First-principles data

tetragonal SmB₅P (P4mm), uniaxial strain ε = +2.4% along [001] by DFT (PBE) -> mean transverse strain ε_trans -0.391 %
Ge3Sn (P-4m2), +2.4% uniaxial strain along [110] by DFT (PBE) -> mean transverse strain ε_trans -0.652 %
rutile (titania), uniaxial strain ε = -0.75% along [001] by DFT (PBEsol) -> mean transverse strain ε_trans 0.254 %
hexagonal CoAg (P6̄m2), uniaxial strain ε = -2.4% along [112̄0] by DFT (LDA) -> mean transverse strain ε_trans 0.847 %
triclinic BaFe₂P₂O₈ (P1̄), uniaxial strain ε = +0.8% along [010] by DFT (r2SCAN) (remark: doubtful: the cell's symmetry or starting geometry may have kept it from a lower structure) -> mean transverse strain ε_trans -0.139 %
trigonal CaTiMoO₆ (P312), uniaxial strain ε = -2% along [0001] by DFT (r2SCAN) -> mean transverse strain ε_trans 0.331 %
tetragonal CsPbBr₂I (P4/mmm), uniaxial strain ε = -1.6% along [110] by DFT (PBEsol) -> mean transverse strain ε_trans 0.580 %
rhombohedral Ga₂Al₂BP₅ (R3m), uniaxial strain ε = -4.5% along [112̄0] by DFT (PBE) -> mean transverse strain ε_trans 1.044 %
rhombohedral MgScGaO₄ (R3m), uniaxial strain ε = +3% along [0001] by DFT (PBE) -> mean transverse strain ε_trans -0.812 %
CuInO2 (P3m1), +3% uniaxial strain along [0001] by DFT (PBEsol) -> mean transverse strain ε_trans -0.756 %
FeCo3PtNi3 (P-4m2), +1.6% uniaxial strain along [001] by DFT (PBEsol) -> mean transverse strain ε_trans -0.601 %
trigonal ordered CdS₀.₃₇₅Te₀.₆₂₅ (P3m1), uniaxial strain ε = +1% along [0001] by DFT (PBEsol) -> mean transverse strain ε_trans -0.313 %